Calculated properties

kotulskite (PdTe) (P6_3/mmc), (11-20) slab, 8.3 Å slab; r2SCAN+rVV10; DOS near E_F (about ±0.2 eV): 0.503 states/eV per atom
scheelite-type CaMoO4 (I41/a), Gd substituting for Ca, 1 in 4; PBEsol; substitutional energy: -0.26 eV
Zr3Ti3NiSb2 (P31m), neutral antimony-on-titanium antisite defect (Sb_{Ti}), 27-atom supercell, elemental reference states; r²SCAN; energy of formation: 0.29 eV
TiCo2Al3 (P4/mmm), (110) slab, 9.9 Å slab; PBEsol; work function: 4.57 eV
Mg4Pd5Cu (P4/mmm), (101) slab, 12.3 Å slab; HSE12; calculated energy band gap: 0.00 eV
LaGeI (P-3m1), freestanding sheet, layer count 2; SCAN+rVV10 (remark: doubtful); work function: 4.20 eV
NiS2 (Pnnm), (100) surface, 13.6 Å film; PET-OMat-S (machine-learned potential); specific surface energy: 0.53 J/m²
Ti2GaC MAX phase (P63/mmc), (10-10) surface, 7.9 Å film; HSEsol (remark: doubtful: it includes the strain energy of another functional's geometry); specific surface energy: 2.97 J/m²
NbTe3 (Cmcm); PBEsol+DMFT; largest screened d-shell local moment in the paramagnetic phase: 0.042 μB; largest equal-time local magnetic moment of any d shell: 1.737 μB; quasi-particle mass in units of the bare band mass: 1.040
CaBi (P4/mmm), neutral interstitial carbon atom (C_{i}), 32-atom simulation cell, Bi-rich chemical potentials; HSE06 (remark: doubtful: it includes the strain energy of another functional's geometry); energy of formation: 3.05 eV
In4N2PAs (P3m1), neutral indium vacancy (V_{In}) (next to 4 N), 32-atom simulation cell; HSE06; DOS near E_F (about ±0.4 eV): 0.258 states/eV per atom
Ca2RhAgN (P4/mmm), substitutional cadmium impurity at the calcium site (Cd_{Ca}), 1 out of 12; r²SCAN; DOS near E_F (about ±0.4 eV): 0.360 states/eV per atom
melilite Sr2CoGe2O7, substitutional gallium impurity at the cobalt site (Ga_{Co}), 1 out of 4; SOGGA (remark: doubtful: the moment doesn't fit the electron count, so bands are partly filled on this k-mesh); total spin magnetic moment of the cell: 8.962 μB; largest local magnetic moment (spin contribution): 2.492 μB
Ba6PtS5 (C2/m), neutral sulfur vacancy (V_{S}) (site 3 of 3), 36-atom simulation cell; HSE06; calculated maximum bandgap in the neighbourhood of the Fermi energy: 2.572 eV; calculated occupied-unoccupied gap: 0.453 eV
Cs2In2As2O (C2/m), (010) slab, 10.8 Å slab; rVV10 (remark: doubtful: it includes the strain energy of another functional's geometry); specific surface energy: 0.57 J/m²
Ta3NbPt12 (Fmm2); r²SCAN; formation enthalpy: -0.75 eV/atom
NaSrRu2O6 (Pmc2_1), neutral strontium-on-sodium antisite defect (Sr_{Na}), 40-atom simulation cell; HSE06 (remark: doubtful); near-E_F spin polarization: -99.98 %
MgHf2C (R3m), substitutional boron impurity at the carbon site (B_{C}), 1 out of 7; r²SCAN; DOS near E_F (about ±0.4 eV): 0.610 states/eV per atom
Ta2Nb (P-3m1), (10-10) slab, 12.0 Å slab; PBEsol; spectral absorptance of the suspended film at a wavelength of 589 nm: 20.33 %; spectral absorptance of the suspended film at a wavelength of 193 nm: 17.23 %
matlockite-type BaFI (P4/nmm), (100) surface, 4.6 Å film; PBEsol; calculated smallest valence-to-conduction band gap at the same k-point: 4.148 eV
Ru6CoAg (P4/mmm); mBEEF; DOS near E_F (about ±0.4 eV): 1.175 states/eV per atom
LaPt, slab model of the (110) surface, thickness t ≈ 13 Å; BLYP; work function: 2.52 eV
FeSO4 (Pmn21), (100) surface, 11.9 Å film; HISS (remark: not the ground state; doubtful: the result may have an error that comes from the set-up or the analysis); largest local magnetic moment (spin contribution): 3.604 μB
BaMg2AgIn (I4mm); rVV10; DOS near E_F (about ±0.4 eV): 0.722 states/eV per atom
Pb2HfNbO6 (Fm-3m); PBEsol; DOS near E_F (about ±0.4 eV): 0.369 states/eV per atom; highest Γ-point phonon frequency of the simulation cell: 801.1 cm^-1
Hf4S5Se3 (P3m1), substitutional scandium impurity at the hafnium site (Sc_{Hf}) (site 2 of 4), 1 out of 12; rVV10 (remark: doubtful); total spin magnetic moment of the cell: 0.113 μB; largest local magnetic moment (spin contribution): 0.019 μB
MgIrZn2 (I-4m2); PET-MAD-S 1.6 (machine-learned potential); incompressibility: 124 GPa
Ni, substitutional niobium dopant (Nb_{Ni}), 1 out of 27; r²SCAN; substitutional energy: -0.44 eV
TaSe2 (R-3m); SevenNet-l3i5 (machine-learned potential) (remark: doubtful: it includes the strain energy of another functional's geometry); formation enthalpy: -0.78 eV/atom
MgHgZnS3 (P3m1), neutral zinc self-interstitial (Zn_{i}), 48-atom simulation cell; HSE06; calculated maximum bandgap in the neighbourhood of the Fermi energy: 1.483 eV; calculated occupied-unoccupied gap: 1.483 eV
La2Cu6P3 (P-62m); PET-OMat-S (machine-learned potential); C44: 64.22 GPa; Poisson's ratio (Hill): 0.272; isotropic aggregate V_P: 5.096 km s⁻¹; polycrystalline shear wave velocity: 2.851 km s⁻¹; elastic Debye temperature θ_D: 371.4 K
Sc3Pd2Al3Si (P31m), substitutional silver impurity at the palladium site (Ag_{Pd}), 1 out of 12; HSE06 (remark: doubtful: it includes the strain energy of another functional's geometry); substitutional energy: 1.95 eV